Calculated properties

| formula | system | theory | remark | result |
|---|---|---|---|---|
| amorphous Ga-Zn oxide (Ga:Zn = 5:1) | Ga atom (bonded to 4 O; 2.38 Å from the defect) at interstitial H (charge +1; as a hydroxyl; nearest metals Ga at 2.4 Å, Ga at 2.4 Å, Ga at 2.8 Å, Ga at 3.0 Å and Ga at 3.1 Å) | HSE06 on r2SCAN geometries | such values missed their lab check; a learned potential made the glass; the sign means little, as η is near 1 | ⁷¹Ga NMR quadrupolar coupling parameter C_Q 13.2 MHz |
| amorphous In-Ga mixed oxide with a molar In-to-Ga ratio of 1:5 | Ga atom (bonded to 5 O; 3.30 Å from the defect) at an O vacancy (charge +2; the missing O was bonded to 3 Ga; nearest metals Ga at 1.8 Å, Ga at 1.9 Å, Ga at 3.3 Å, Ga at 3.5 Å and Ga at 3.6 Å) | HSE06 on r2SCAN geometries | such values missed their lab check; a learned potential made the glass; includes a lasting rearrangement of the glass; the sign means little, as η is near 1 | ⁷¹Ga NMR quadrupolar coupling parameter C_Q 12.3 MHz |
| amorphous Ga-Zn mixed oxide with a molar Ga-to-Zn ratio of 1:1 | Ga atom (bonded to 4 O; 3.09 Å from the defect) at an O vacancy with one H 4.0 Å away (charge -1; as H on metal; the missing O was bonded to 2 Ga and 2 Zn; the metals nearest to the vacant site are Ga at 1.3 Å, Zn at 1.8 Å, Zn at 2.1 Å, Zn at 3.2 Å and Zn at 3.4 Å) | LAK on r2SCAN geometries | such values missed their lab check; a learned potential made the glass; metals trap two of the electrons | ⁷¹Ga NMR quadrupolar coupling parameter C_Q -13.8 MHz |
| amorphous Ga-Zn mixed oxide with a molar Ga-to-Zn ratio of 2:1 | Ga atom (bonded to 4 O; 3.01 Å from the defect) at interstitial H (charge -1; as a hydroxyl; nearest metals Ga at 2.5 Å, Zn at 2.5 Å, Zn at 2.5 Å, Ga at 3.0 Å and Ga at 3.0 Å) | DFT-r2SCAN | such values missed their lab check; a learned potential made the glass; metals trap two of the electrons; includes a lasting rearrangement of the glass | ⁷¹Ga NMR quadrupolar coupling parameter C_Q -13.9 MHz; asymmetry parameter η of the electric field gradient tensor 0.42 |